Simulation summary

crystal	space group	system	functional	electronic DOS in a window of about ±0.4 eV centered on the Fermi energy [states/eV per atom]
CaPt₃B	P3̄1m, #162	neutral Ar in an interstitial position, 30-atom cell	r2SCAN+SOC	0.287
RuCo₂NiAl₄	P4/mmm, #123	neutral N in an interstitial position, 32-atom cell	PBEsol	0.453